Calculated properties

Within DFT-LDA, a (100) slab of AuAsO3 [C2/m, #12] (7.3 Å thick layer) is found to have a work function Φ of 5.9 eV.
A (010)-oriented slab of GaIrYLa (thickness: approx. 10 Å, indexing: ordered cell, substitution: Sn for outermost Ga) was studied in HISS+SOC, where its work function Φ equals 3.2 eV.
Within HISS, the (010) surface of V4Ni2P3 [Amm2] (20.9 Å film) is found to have a work function Φ of 4.2 eV.
Within DFT (PBEsol), a (110) slab of Ag2ZrHf [P4mm, #99] (7.3 Å thick layer) is found to have a work function Φ of 4.2 eV.
A (110) film of Sr4Mg3Ag (about 11 Å thick (on the ordered crystal's own axes), with Eu for the outermost Sr) was studied in DFT (PBEsol), where its work function Φ equals 2.8 eV.
Within DFT (PBEsol), a (11-20) slab of RhLaP [P63/mmc, #194] (4.1 Å thick layer) is found to have a work function Φ of 3.8 eV.
A (10-10) slab of NiHfGe [P63mc, #186] (7.0 Å thick layer) was studied in r2SCAN meta-GGA, where its work function Φ equals 4.8 eV.
A (001) slab of Sc2SiSe [Cmcm, #63] (7.4 Å thick layer) was studied in HSE06 hybrid DFT, where its work function Φ equals 3.4 eV.
Within r2SCAN+SOC, a (100) slab of AlRu3Sc2 [Cmmm, #65] (4.3 Å thick layer) is found to have a work function Φ of 3.8 eV.
Within WC, a (110)-oriented slab of Pd2ScY (thickness ≈ 7 Å) is found to have a work function Φ of 3.0 eV.
Within HSE06 hybrid DFT, a (010) slab of CoNbP [Pnma, #62] (3.6 Å thick layer) is found to have a work function Φ of 4.4 eV.
A (110) slab of ZnRu2Y3 [P4/mmm, #123] (7.2 Å thick layer) was studied in r2SCAN+SOC, where its work function Φ equals 3.7 eV.
A (10-10) slab of AlAg5 [P-3m1, #164] (10.0 Å thick layer) was studied in rev-vdW-DF2, where its work function Φ equals 4.5 eV.
The (010) surface of InPd4Sb3 [Imm2] (11.2 Å film) was studied in rMS-RPBEl, where its work function Φ equals 4.8 eV.
The (001) surface of YScPd [Pnma] (12.5 Å film) was studied in r2SCAN meta-GGA, where its work function Φ equals 2.8 eV.
A (001) film of Sc2Ti2CBi2 (about 15 Å thick (on the ordered crystal's own axes), with La for the outermost Sc) was studied in DFT (PBEsol), where its work function Φ equals 2.3 eV.